Simulation summary

| formula | system | method | remark | result |
|---|---|---|---|---|
| glassy Y₂Si₂O₇ | one Kr atom, at one cell's lowest site, centred 2.44 Å from the nearest atom of the undisturbed glass, closest contact Kr to O 2.82 Å | PBE0-D3(BJ) on r2SCAN+rVV10 geometries | not checked against measurements; a learned potential made the glass; bonds of the glass change | insertion energy (from the gas phase, negative when bound) 0.88 eV |
| an extra Ni atom in amorphous As2Se3 | Fermi level at mid-gap | HSE06 on r2SCAN geometries | the same calculation in r2SCAN missed its lab check; a learned potential made the glass; the guest binds to a flaw of the glass in some cells | preferred charge state 0.00 e |
| product complex of the gas-phase ligand exchange Rh(CH2CHCH2)3 + Al(N(CH3)2)3 → Rh(CH2CHCH2)2(N(CH3)2) + Al(CH2CHCH2)(N(CH3)2)2 | singlet | ωB97X-D3(BJ) | - | Al–C separation for the bond created by the reaction 2.00 Å; MBO(Al–C) for the bond formed during the reaction 1.17 |
| bare rutile TiO2(110) | ordered monolayer of the carboxylic acid C13H10O2 (R-COOH → RCOO* + H*, R = biphenyl-4-yl, H* on a surface anion) | optB88-vdW on rev-vdW-DF2 geometries | not checked against measurements; sensitive to the slab's thickness; a small difference, which magnifies errors; at one density or more, not every molecule is bonded to the surface; at one density or more, protons moved, so the layer isn't quite the equation's product | incremental reaction energy per added molecule (3.49 → 5.23 nm⁻², negative if exothermic) -2.2 eV |
| *CF₃CO → *CCF₃ + *O over Ir(100) | - | harmonic transition-state theory on optB88-vdW//rev-vdW-DF2 | the same calculation in rev-vdW-DF2 missed its lab check on barriers | decadic logarithm of the forward rate coefficient in s⁻¹ at 200 °C 7.0; decadic logarithm of the forward rate coefficient in s⁻¹ at 300 °C 8.1; decadic logarithm of the forward rate coefficient in s⁻¹ at 400 °C 8.8; 300 °C reverse rate constant per site at unit coverages, log10(k/s⁻¹) 5.4 |
| cubic yttrium(III) oxide | germanium-germanium pair (Ge_Y–Ge_Y), charge +1, spin 1/2, on the Y site with 6 O at a mean 2.28 Å and the Y site with 6 O at a mean 2.28 Å, about C1 symmetry, nucleus: O with 3 Y at 2.17 to 2.23 Å, 2.6 Å from the atom with the most spin | DD-PBE0 on HSE06 geometries | this charge is never the stable one | ¹⁷O isotropic hyperfine coupling constant -43.7 MHz; ¹⁷O anisotropic HFCC A_aniso (A∥ = A_iso + 2A_aniso) -10.5 MHz; nuclear quadrupole coupling constant of ¹⁷O -1.98 MHz; Voronoi atomic spin population ρ 0.079 electrons |
| gaseous BCl2(OtBu) | name: (tert-butoxy)dichloroborane | G0W0@ωB97X-D3(BJ)//ωB97X-D3(BJ) | - | vertical ionization energy from occupied level 13 (counted from the HOMO, degenerate levels as one) 16.2 eV; vertical ionization energy from occupied level 14 (counted from the HOMO, degenerate levels as one) 17.3 eV |
| Nb_3 on single-layer MoTe₂ | lowest form found, unreacted with the surface | PBEsol | the same calculation in r2SCAN+rVV10 missed its lab check; the program warned about an electronic state | binding energy per atom relative to free atoms (positive = bound) 4.59 eV |
| fluorinated α-Al2O3(0001), with 15.3 F per nm² | reaction Al* + 3 F* + 3 iPrOH(g) → Al vacancy + Al(OiPr)3(g) + 3 HF(g) at a top Al atom (originally bonded to 3 O and 3 F), 1.37 nm² cell | rev-vdW-DF2//r2SCAN+rVV10 | r2SCAN+rVV10 missed its lab check on which materials etch | overall reaction energy, normalized per atom removed 5.43 eV |
| OOH adsorbed on the Rh(111) surface precovered with 3.0 × 10^14 PF₃/cm² | 1.01 nm² cell | r2SCAN+rVV10//rev-vdW-DF2 | the same calculation in rev-vdW-DF2 missed its lab check on clean surfaces; an adsorbed state may be short-lived; the slab's lower magnetic state isn't used | formation energy ΔEf with respect to gaseous H₂O and H₂ 3.15 eV |
| Pt interstitial in a-Ni₆₀Nb₄₀ | relaxed from the largest voids, mean over sites | RPBE on r2SCAN geometries | not checked against measurements; a learned potential made the glass | E_sol (ref. bulk Pt) -0.52 eV; solution energy at the easiest hop's saddle against bulk Pt 0.84 eV |
| SiO₂/GaN (polar faces) | O atom (bonded to 2 Si at 1.60 to 1.64 Å with an angle of 156°; 2.4 Å from the defect's centre; 1.5 Å into the amorphous SiO2 from the interface at the N face (000-1) of GaN) at interstitial H (charge +1; 0.1 Å into the amorphous SiO2 from the interface at the N face (000-1) of GaN) in a stack | PBEsol ΔSCF on HSE06 geometries | atoms' shifts narrowly missed their lab check; one small model of the interface | O 1s core-level shift relative to the same atom in the defect-free structure 1.23 eV; ΔEB^initial(O 1s) vs. the same atom without the defect 1.13 eV; O 1s chemical shift due to final-state effects, relative to the same atom in the defect-free system 0.10 eV |
| In-Ga-O in the amorphous phase (In:Ga at. ratio 1:1) | In atom (bonded to 5 O; 3.85 Å from the defect) at interstitial H (charge -1; as a hydroxyl; nearest metals In at 2.4 Å, Ga at 2.6 Å, In at 2.8 Å, Ga at 3.1 Å and Ga at 3.3 Å) | HSE06 on r2SCAN geometries | such values missed their lab check, which had only other elements; a learned potential made the glass; metals trap two of the electrons, and in HSE06 such forms are almost never as stable as charge +1 | C_Q(¹¹⁵In) 202 MHz |
| gas-phase ligand-exchange product complex for Ni(acac)2 + SiH₂I₂ → Ni(acac)I + SiH₂IOC(CH₃)(CHC(CH₃)(O)) | triplet; acac: acetylacetonate | ωB97X-D3(BJ) | - | Si–O separation for the bond created by the reaction 1.71 Å; MBO(Si–O) for the bond formed during the reaction 1.61 |
| the transition state of the gas-phase protolysis Sc(MeCp)3 + HI → Sc(MeCp)2I + MeCpH | singlet path; MeCpH: 1-methylcyclopentadiene | ωB97X-D3(BJ) | - | magnitude of ν_imag 81 cm-1; net Hirshfeld charge on the first reactant moiety -0.05 e |
| Li interstitial in a-W₆₄B₂₀N₁₆ | relaxed from the largest voids, mean over sites | RPBE on r2SCAN geometries | the same calculation in r2SCAN missed its lab check; a learned potential made the glass; the glass settled further at some sites; single hops understate the barrier to diffusion | activation energy of the lowest-barrier elementary jump 2.01 eV; solution energy at the easiest hop's saddle against bulk Li 1.78 eV |